orthorhombic Cs2 Hf1 Li2 Se4 (C222, #21) by r²SCAN => m$_h$* (harmonic average over directions) 1.094 mₑ
monoclinic N6 Si3 Y2 (C2/m, #12) by vdW-DF-C09 => cell volume per atom 12.5 A^3/atom
hexagonal In3 Ru2 Sc3 (P$\bar{6}$2m, #189) by HSE06 => calculated bandgap 0.00 eV
SnPtS4 (P-3m1), at 1 GPa by LDA => calculated bandgap 0.56 eV
monoclinic Cl2 Hf1 I4 Rb2 (C2/m, #12) by r²SCAN (remark: doubtful) => electron effective mass 1.50 mₑ
monoclinic Cd4 S1 Se2 Te1 (Pm, #6) by HSE06 => heat of formation -0.71 eV atom⁻¹
orthorhombic Au1 La2 Rh1 (Amm2, #38) by revTPSS => N(E) within ~0.2 eV of E$_F$ 0.636 states/eV per atom, average electron speed at the Fermi level 4.552 10⁵ m/s
tetragonal Sc3 Zr1 (P4/mmm, #123) by PBEsol => bulk modulus B$_0$ 63 GPa
cubic F6 Rb1 Tc1 (Fm$\bar{3}$m, #225), under biaxial strain of +2% in the (110) plane by PET-OMat-S (machine-learned potential) => cell volume per atom 26.6 A^3/atom
Ca2InNi2 (Immm) by BEEF-vdW => N(E) within ~0.2 eV of E$_F$ 0.753 states/eV per atom
tetragonal Au1 Cu1 Zr1 (I4mm, #107) by PBEsol => lowest optical-branch frequency at the BZ center (negative for an imaginary mode) 123.8 cm-1
trigonal B2 Br1 Ca4 Cl1 O6 (P3m1, #156) by HSE06 => calculated bandgap 4.92 eV